Simulation summary

Crystal & Symmetry & Case & Method & Remark & Transition level above the valence band top at -2% biaxial strain in the (001) plane in the most favourable orientation (+1/0) [eV] \\
\hline
diamond-cubic germanium & Fd$\bar{3}$m & vacancy–F defect pair (V$_{Ge}$–F$_{i}$), ground-state configuration in each charge state & HSE & it may have changed its form & 0.062 \\